transition-state theory on HSE06-D3(BJ)//r2SCAN+rVV10 predicts that the reaction Si-H* + SiHCl3 → Si-SiHCl2* + HCl on Si(110) at 1 ML H coverage (one H on every top-layer Si) (supercell area 1.25 nm², p_gas = 10 Pa) (remark: r2SCAN+rVV10 missed its lab check on sticking probabilities; with estimated vibrations) has a lg(r_net / s⁻¹) per site, competing pathways excluded, T = 150 °C of -25.2, a lg(r_net / s⁻¹) per site, competing pathways excluded, T = 250 °C of -20.3, a lg(r_net / s⁻¹) per site, competing pathways excluded, T = 350 °C of -17.0 and a lg(r_net / s⁻¹) per site, competing pathways excluded, T = 450 °C of -14.6.
rev-vdW-DF2 gives CH₃C(C)CH₃(ads) → CH₃C(C)CH₂(ads) + H(ads) on the Ru(101̄1) surface a dTS(C-H), breaking bond of 1.46 Å, a magnitude of the imaginary frequency at the transition state in the rigid-slab approximation of 815 cm-1, a net Bader charge of the adsorbate at the transition state of -0.57 e and a ΔZPE‡ (forward) of -0.12 eV.
transition-state theory on optB88-vdW//r2SCAN+rVV10 predicts that the reaction O-H* + APTES → O-Si(OEt)2(C3H8N)* + EtOH (APTES = (3-aminopropyl)triethoxysilane) on methyl-terminated amorphous SiO₂ with residual OH (2.8 Si-CH₃ and 1.4 OH per nm²), a model of SiOCH (supercell area 1.45 nm², p_gas = 10 Pa) (remark: r2SCAN+rVV10 missed its lab check on sticking probabilities; one patch of a glass that a learned potential made; the slab may have a lower form) has a lg(r_net / s⁻¹) per site, competing pathways excluded, T = 150 °C of -2.3, a lg(r_net / s⁻¹) per site, competing pathways excluded, T = 250 °C of -1.7, a lg(r_net / s⁻¹) per site, competing pathways excluded, T = 350 °C of -2.4 and a lg(r_net / s⁻¹) per site, competing pathways excluded, T = 450 °C of -2.8.
r2SCAN+rVV10 gives MgO(111) pre-fluorinated to 13.1 bridging F/nm², with 3.3 O/nm² subsequently replaced at 2 F per O (0.92 nm² surface cell) (remark: a rebuilt layer, which a real surface needn't reach; from a provisional projection) a mean ICOHP of the intact back bonds to F before the modification (lifted surface Mg bonded to 2 F of the added atoms) of -1.32 eV and a mean ICOHP of the intact back bonds to F after the modification (lifted surface Mg bonded to 2 F of the added atoms) of -1.16 eV.
harmonic transition-state theory on r2SCAN+rVV10//rev-vdW-DF2 gives MoOF(ads) → MoF(ads) + O(ads) on the Mo(110) surface (remark: the same calculation in rev-vdW-DF2 missed its lab check on barriers) a log10(kf/s⁻¹) at 200 °C of 5.6, a log10(kf/s⁻¹) at 300 °C of 6.8, a log10(kf/s⁻¹) at 400 °C of 7.7 and a log10 kb (s⁻¹ per site, unit coverages) at 300 °C of 5.3.
rev-vdW-DF2 gives Ni/Si-terminated NiSi(111) with one Ni atom 0.3 Å below the surface replaced by O (b < a < c setting, O relaxes off-site) a z(O) − z(top atoms of clean surface) of 0.97 Å, an O displacement from the ideal lattice site of 1.75 Å, a closest oxygen–silicon contact distance of 1.68 Å, a QTAIM charge of O of -1.57 e and a maximum relaxation distance of any host atom of 0.66 Å.
HSE06 (relaxed in HSE06) predicts that one N atom replacing one O atom in a-InGaZnO₄ cooled at a rate of 3 K ps⁻¹ (in place of an O atom that was bonded to Ga at 1.84 and 1.86 Å and In at 2.20 Å, Fermi level at the bottom of the conduction band, with 1/2 N₂ and 1/2 O₂ as references) (remark: a learned potential made the glass; not checked against measurements, and a related check on crystals missed; one site in one model; includes a lasting rearrangement of the glass) has a formation energy in charge state +1 of 5.91 eV.
RPBE gives a Ge_Al center in L12 Al₃Sc (remark: not checked against measurements) a minimum principal component of the elastic dipole tensor (positive = expansive) of -0.4 eV, an intermediate eigenvalue of the elastic dipole tensor (positive for lattice expansion) of -0.4 eV and an elastic dipole tensor, max. principal value (> 0 for expansion) of 1.1 eV.
HSE06 on r2SCAN+rVV10 geometries gives t-phase Hf₀.₅Zr₀.₅O₂ (P42/nmc) with 6.25% Y (cation-site basis) and 1.56% compensating O vacancies (O-site basis) (coherent with the (111) plane of the polar phase at +3% biaxial strain, in its own most stable orientation, one SQS supercell (Hf₁₅Zr₁₅Y₂O₆₃)) (remark: not checked against measurements; the tetragonal cell is distorted, and is tetragonal only on average) a highest occupied energy level vs. that of the ferroelectric Pca2_1 film, aligned on the anions of 0.01 eV and a CBM relative to the polar Pca21 film's CBM, anion-aligned of 0.62 eV.
r2SCAN+rVV10 predicts that H₂O₂ on an AlN(0001) slab with NH₂ on three out of four top Al atoms and NH₃ on the others (1.00 intact molecules per nm²) (remark: the slab has an unscreened polarization field) has an adsorption-induced deformation energy of the surface of 0.09 eV, an adsorbate deformation energy of 0.03 eV, an E_int between the deformed adsorbate and surface of -0.63 eV, an Ec^nl contribution to E_ads of -0.13 eV, a ΔZPE_ads of 0.05 eV and a highest-frequency harmonic mode of the adsorbate of 3758 cm-1.
ωB97M-V//ωB97X-D3(BJ) predicts that gaseous MoF2Cl⁻ (quintet, anion of: chlorodifluoromolybdenum) has a ΔE_elec(triplet − quintet) of 0.32 eV.
r2SCAN ΔSCF predicts that an In atom (neighbours O at 2.09, 2.11, 2.12, 2.15 and 2.20 Å; nearest metal Zn at 3.01 Å; 2.45 Å from the defect) at an O vacancy (charge +2; the missing O was bonded to 2 In and 1 Ga; nearest metals In at 2.2 Å, In at 2.5 Å, Ga at 3.0 Å, Ga at 3.1 Å and In at 3.3 Å) in a-InGaZnO (In:Ga:Zn = 3:1:2) (remark: not checked against measurements; a learned potential made the glass; includes a lasting rearrangement of the glass; without the cell's charged background, about 0.2 eV higher per unit of positive charge) has an In 3d core-level shift (CLS) from the mean In binding energy in the pristine film of 0.48 eV.
HSE06 on r2SCAN geometries gives a Ga atom (bonded to 5 O; to 4 O without the defect; 3.82 Å from the defect) at interstitial H (charge -1; as a hydroxyl; nearest metals Ga at 2.4 Å, In at 2.5 Å, In at 2.8 Å, Ga at 2.9 Å and Ga at 3.0 Å) in amorphous In-Ga oxide (In:Ga = 1:2) (remark: such values missed their lab check; a learned potential made the glass; it may ionize in a larger cell; metals trap two of the electrons, and in HSE06 such forms are almost never as stable as charge +1) a NQCC C_Q for Ga-71 of -26.0 MHz.
HSE06 gives a N_O center in t-HfO₂ (remark: a charge may not be stable; the host's gap may be too narrow; not checked against measurements) an E(4+/3+) - E_VBM of 1.95 eV and an E_CBM - E(4+/3+) of 4.36 eV.
r2SCAN with HSE06 band edges gives a Niᵢ center in rutile SnO₂ (P4₂/mnm) (remark: a lower state may be missing; less sure for a partly filled d or f shell; an unsure finite-size correction; the host's gap may be too narrow) an E(3+/2+) - E_VBM of 0.82 eV and an E_CBM - E(3+/2+) of 2.04 eV.
r2SCAN-D4//PBE0-D3(BJ) predicts that the gas-phase reaction Zr(OtBu)4 + NH3 → Zr(NH2)(OtBu)3 + tBuOH (remark: not checked against measurements; the saddle lies below the separated products; the barrier from the reactants' complex may be much higher) has an enthalpy of activation, ΔH‡, at T = 298 K for a single step, with separated reactants as the zero of enthalpy of 27.4 kJ/mol.